First-principles data

* ZnMoZrHf (110) [P4mm, #99], 11.9 Å film: r2SCAN near-Fermi-level density of states (DOS, window half-width ≈ 0.2 eV) 0.965 states/eV per atom
* Sc3Co2Pd [P4/mmm], (110) surface, 4.4 Å film: r2SCAN+rVV10 near-Fermi-level density of states (DOS, window half-width ≈ 0.2 eV) 0.874 states/eV per atom, spin polarisation near the Fermi level -36.63 %, largest local magnetic moment (spin contribution) 1.325 μ_B
* AlRu4Ta2Ti (11-20) [R-3m, #166], 8.7 Å film: r2SCAN near-Fermi-level density of states (DOS, window half-width ≈ 0.2 eV) 0.540 states/eV per atom
* Co2Ir2Ru (10-10) [P-3m1, #164], 4.6 Å film: PBEsol+SOC near-Fermi-level density of states (DOS, window half-width ≈ 0.2 eV) 1.424 states/eV per atom, largest local magnetic moment (spin contribution) 1.857 μ_B, max. abs. orbital moment on a single atom 0.143 μ_B
* AlCo2Mo (110) [Fm-3m, #225], 8.2 Å film: PBEsol near-Fermi-level density of states (DOS, window half-width ≈ 0.2 eV) 0.711 states/eV per atom, spin polarisation near the Fermi level 28.46 %, largest local magnetic moment (spin contribution) 1.004 μ_B
* Sc5ZrIn4 [P4/mmm], (110) surface, 9.3 Å film: HSE12s (remark: doubtful: the cells may differ in a second way, such as a distortion that only some of them made, so their differences needn't come from the stated change) near-Fermi-level density of states (DOS, window half-width ≈ 0.2 eV) 0.579 states/eV per atom
* Pd2Te3 (10-11) [R-3c, #167], 8.6 Å film: PBEsol near-Fermi-level density of states (DOS, window half-width ≈ 0.2 eV) 0.557 states/eV per atom
* AgPdCaSi2 (100) [I-4m2, #119], 10.5 Å film: HSEsol near-Fermi-level density of states (DOS, window half-width ≈ 0.2 eV) 0.407 states/eV per atom
* Mg2Ir3Zn6, (100) film, about 9 Å thick (on the ordered crystal's own axes): PBEsol near-Fermi-level density of states (DOS, window half-width ≈ 0.2 eV) 0.484 states/eV per atom
* MnAgZn [P4/nmm], (100) surface, 6.9 Å film: PBEsol (remark: doubtful) near-Fermi-level density of states (DOS, window half-width ≈ 0.2 eV) 0.583 states/eV per atom, spin polarisation near the Fermi level -6.73 %, largest local magnetic moment (spin contribution) 3.188 μ_B
* Pd7Sc3 [C2/m, #12]: r2SCAN+SOC near-Fermi-level density of states (DOS, window half-width ≈ 0.2 eV) 0.321 states/eV per atom
* SnPd4 (100) [Fdd2, #43], 7.2 Å film: HISS (remark: doubtful: the cells may differ in a second way, such as a distortion that only some of them made, so their differences needn't come from the stated change) near-Fermi-level density of states (DOS, window half-width ≈ 0.2 eV) 0.248 states/eV per atom
* Al2GaCuRh2Hf3 (010) [Amm2, #38], 18.5 Å film: BEEF-vdW (remark: doubtful) near-Fermi-level density of states (DOS, window half-width ≈ 0.2 eV) 0.495 states/eV per atom
* CoSrSi [P4/nmm, #129]: LDA near-Fermi-level density of states (DOS, window half-width ≈ 0.2 eV) 0.605 states/eV per atom
* Ta2PtPd4 [C2/m]: r2SCAN near-Fermi-level density of states (DOS, window half-width ≈ 0.2 eV) 0.481 states/eV per atom
* AlCo3Nb2 (10-10) [P63/mmc, #194], 8.4 Å film: HSEsol near-Fermi-level density of states (DOS, window half-width ≈ 0.2 eV) 0.620 states/eV per atom
* Mn2V6Ti [C2/m, #12]: LDA near-Fermi-level density of states (DOS, window half-width ≈ 0.2 eV) 1.014 states/eV per atom
* SnCo, (10-10)-oriented film, about 10 Å thick, with Pb for the outermost Sn: PBEsol+SOC near-Fermi-level density of states (DOS, window half-width ≈ 0.2 eV) 1.154 states/eV per atom, largest local magnetic moment (spin contribution) 0.433 μ_B, max. abs. orbital moment on a single atom 0.066 μ_B
* Fe2BaH6, (10-11)-oriented film, about 9 Å thick (on the ordered crystal's own axes), with F for the outermost H: r2SCAN near-Fermi-level density of states (DOS, window half-width ≈ 0.2 eV) 0.152 states/eV per atom, spin polarisation near the Fermi level -32.41 %, largest local magnetic moment (spin contribution) 3.167 μ_B
* NbHf2C3 (001) [I4/mmm, #139], 6.8 Å film: HSE06 near-Fermi-level density of states (DOS, window half-width ≈ 0.2 eV) 0.168 states/eV per atom
* In2Zn4Zr3 (110) [C2/m, #12], 7.9 Å film: mBEEF near-Fermi-level density of states (DOS, window half-width ≈ 0.2 eV) 0.834 states/eV per atom
* CuAg4 (101) [P4/mmm, #123], 8.4 Å film: LDA near-Fermi-level density of states (DOS, window half-width ≈ 0.2 eV) 0.332 states/eV per atom
* ZnAu (001) [P213, #198], 5.0 Å film: r2SCAN+SOC (remark: doubtful) near-Fermi-level density of states (DOS, window half-width ≈ 0.2 eV) 0.378 states/eV per atom
* FeMnCaSi2 [I-4m2, #119]: PBEsol near-Fermi-level density of states (DOS, window half-width ≈ 0.2 eV) 0.641 states/eV per atom, spin polarisation near the Fermi level -31.23 %, largest local magnetic moment (spin contribution) 1.953 μ_B
* VTiGe (001) [I4/mmm, #139], 20.8 Å film: PBEsol near-Fermi-level density of states (DOS, window half-width ≈ 0.2 eV) 0.762 states/eV per atom
* CuZrHfSi4, (001)-oriented film, about 7 Å thick (on the ordered crystal's own axes), with Ag for the outermost Cu: PBEsol near-Fermi-level density of states (DOS, window half-width ≈ 0.2 eV) 0.408 states/eV per atom
* Ti2TaC3 (11-20) [P-3m1, #164], 9.2 Å film: HSEsol near-Fermi-level density of states (DOS, window half-width ≈ 0.2 eV) 0.253 states/eV per atom
* MgCa2Sr2 (110) [I4/mmm, #139], 14.7 Å film: optB88-vdW near-Fermi-level density of states (DOS, window half-width ≈ 0.2 eV) 1.049 states/eV per atom
* CuGeP2 (110) [I-42d, #122], 3.7 Å film: HSE06 near-Fermi-level density of states (DOS, window half-width ≈ 0.2 eV) 0.343 states/eV per atom
* Ga2IrBa [R-3m, #166]: r2SCAN near-Fermi-level density of states (DOS, window half-width ≈ 0.2 eV) 0.645 states/eV per atom, Fermi-surface average of v_F 5.278 10⁵ m/s
* VMo2S3Se3 [Cm, #8], two-dimensional structure, 1 layer: LDA near-Fermi-level density of states (DOS, window half-width ≈ 0.2 eV) 0.450 states/eV per atom
* ScHCl [R-3m, #166], two-dimensional structure, 1 layer: HSE06+D3(BJ) near-Fermi-level density of states (DOS, window half-width ≈ 0.2 eV) 0.157 states/eV per atom